At the PET-MAD-S 1.6 (machine-learned potential) level, MgCd2S2Se in I-4m2 (+0.8% biaxial strain in the (001) plane) shows an energy relative to the unstrained cell of 0.450 meV/atom and a mean in-plane stress, positive in tension of 0.353 GPa. According to BLYP, LiZrRhPb in No. 216 has a lowest optical phonon at the zone centre (negative if imaginary) of 129.7 cm⁻¹, a mean electronic relative permittivity of 22.28, a long-wavelength refractive index (mean over directions) of 4.720 and a birefringence (extraordinary less ordinary index) of 0.000. According to LDA, Al2CO in No. 122 has a hole mass (harmonic mean over directions) of 1.287 m_e. At the r2SCAN level, FrCs3Br4Cl4 in Amm2 shows a mean electronic relative permittivity of 3.045 and a long-wavelength refractive index (mean over directions) of 1.745. According to r2SCAN, L21 Co2FeSi ((001)-plane biaxial strain: +2.25%) has a density of 7.454 g/cm³, a mean distance to the nearest neighbour of 2.445 Å, a shortest distance from Si to its first shell of neighbours of 2.445 Å, a longest distance from Si to its first shell of neighbours of 2.445 Å and a strain normal to the (001) plane of -2.061 %. At the evGW0@r2SCAN level, wurtzite GaN in P63mc (-1.2% uniaxial strain along [11-20]) shows a calculated band gap of 3.4 eV. As measured, unstrained GaN (P63mc) has a band gap of 3.5 eV (bulk). According to LDA, Ga4Se3S5 in No. 1 (+2.4% biaxial (001) strain at constant perpendicular cell length) has an energy relative to the unstrained cell of 6.549 meV/atom and a mean in-plane stress, positive in tension of 1.894 GPa. At the revPBE0 level, Mg2SeTe in No. 156 (at a pressure of 4.5 GPa) shows a calculated smallest direct gap of 3.592 eV. At the SOGGA level, Rh2Ni3 in No. 139 shows a formation energy of 0.1 eV per atom. At the r2SCAN level, TaPtAl in F-43m (on the lattice of TaPtGa) shows a mean distance to the nearest neighbour of 2.607 Å and a mean distance from the Al site to its 4 nearest neighbours of 2.607 Å. At the MACE-MPA-0 (machine-learned potential) level, Heusler HfPd2Sn (remark: without LO-TO splitting) shows a highest zone-center phonon of 152 cm⁻¹. According to HISS, zinc-blende BN (ε = +3.6% along [001], all other strain components zero) has a lowest optical phonon at the zone centre (negative if imaginary) of 1048 cm⁻¹. At the r2SCAN level, PbSnS2 in No. 166 ((0001)-plane biaxial strain: +1.5%) (remark: without LO-TO splitting) shows a highest zone-center phonon of 226 cm⁻¹. At the HSE06 level, Sc2HfN3 in No. 164 shows a calculated band gap of 0.0 eV. According to r2SCAN0+SOC, ZrSnSSe3 in No. 8 has a calculated smallest direct gap of 2.529 eV. At the mTASK level, Na3Ta2NbO9 in No. 65 shows a calculated smallest direct gap of 3.401 eV.